Calculated properties

## tetragonal CdAg2ZrS4 (I-4)
WC results
electron band mass: 0.61 m_e

## monoclinic NbVSe5 (C2)
HSE12s results
near-Fermi-level density of states (DOS, window half-width ≈ 0.4 eV): 0.266 states/eV per atom

## rhombohedral CaGeTe2 (R-3m)
SCAN0 results
calculated minimum direct band gap: 2.831 eV

## monoclinic CsK3NaH5 (Cm)
LDA results
remark: doubtful: the cell and its end members may not have kept one structure
mixing energy relative to CsK4H5 and CsNa4H5 in the C2/m structure: 12.96 meV atom⁻¹

## Ga3Al2AsSb4 (Imm2)
r²SCAN+D4 results
direction-averaged hole mass mh (harmonic mean): 0.119 m_e

## tetragonal Sr2OPo (P4/nmm), +3% shear strain between [001] and [110]
r²SCAN results
mean nearest-neighbour (NN) spacing: 2.669 Å
minimum first-shell distance around Po: 3.420 Å
maximum distance from Po to its first-shell neighbors: 4.105 Å

## tetragonal TaNbZn (P4/nmm)
PBEsol+DMFT results
calculated band gap Eg: 0.00 eV

## Cu5SnSb (P4/mmm)
r²SCAN+SOC results
near-Fermi-level density of states (DOS, window half-width ≈ 0.2 eV): 0.266 states/eV per atom

## chalcopyrite ZnSiN2
SOGGA results
direction-averaged hole mass mh (harmonic mean): 1.161 m_e
Voigt–Reuss–Hill shear modulus: 118.4 GPa
E_VRH: 299.9 GPa
second-order elastic constant C11: 315.2 GPa
second-order elastic constant C12: 153.1 GPa

## tetragonal Mg5Ni (P4/mmm)
HSE results
E_form: -0.05 eV/atom

## Zn3Al3SbAs2Se3 (Cm)
LDA results
E_form: -0.53 eV/atom

## tetragonal HfFeGa5 (P4/mmm), -3.6% uniaxial strain along [100], other dimensions held
LAK results
near-Fermi-level density of states (DOS, window half-width ≈ 0.2 eV): 0.300 states/eV per atom

## cubic VIrSi (F-43m)
HSE results
wavenumber of the lowest-lying optical phonon at the Brillouin zone centre (negative if imaginary): 260.1 cm⁻¹

## monoclinic V2Ga3 (C2/m), on the lattice of V2Al3
GGA-PBEsol results
wavenumber of the lowest-lying optical phonon at the Brillouin zone centre (negative if imaginary): 115.3 cm⁻¹

## tetragonal W3Rh2Pt (P4/mmm)
OFR2 results
volume per atom: 14.7 Å³/atom

## orthorhombic Zr3SiSe (Cmcm), +0.8% biaxial strain in the (001) plane
GGA-PBEsol results
near-Fermi-level density of states (DOS, window half-width ≈ 0.2 eV): 0.613 states/eV per atom
E(ε) − E(0): 1.398 meV atom⁻¹
⟨σ∥⟩ (tension positive): 1.291 GPa

## tetragonal La2Mn2O3Se2 (I4/mmm)
M06-2X results
net spin moment: 0.00 Bohr magnetons per atom

## orthorhombic Nb2Cu3 (Immm)
SevenNet-0 (machine-learned potential) results
volume per atom: 14.6 Å³/atom

## cubic BaSr (Fd-3m)
GGA-PBEsol results
near-Fermi-level density of states (DOS, window half-width ≈ 0.2 eV): 1.594 states/eV per atom
average electron speed at the Fermi level: 2.220 10⁵ m/s
product of resistivity and electron mean free path, averaged over directions: 23.48 10⁻¹⁶ Ω m²

## monoclinic RbK2NaBr4 (P2/m)
r²SCAN+D3(BJ)-ATM results
static dielectric constant ε0: 6.2

## tetragonal Ag2CdSiTe4 (I-42m)
MACE-MPA-0 (machine-learned potential) results
volume per atom: 32.7 Å³/atom

## rhombohedral Pt3SO5 (R3)
LDA results
remark: doubtful: it includes the strain energy of another functional's geometry
mixing energy relative to PtO2 and PtS2 in the P-3m1 structure: 35.38 meV atom⁻¹

## Ca3Au2 (P-3m1)
PET-MAD-S 1.6 (machine-learned potential) results
wavenumber of the lowest-lying optical phonon at the Brillouin zone centre (negative if imaginary): 56.61 cm⁻¹

## trigonal MgCu2Se2 (P-3m1)
GAM results
volume per atom: 19.4 Å³/atom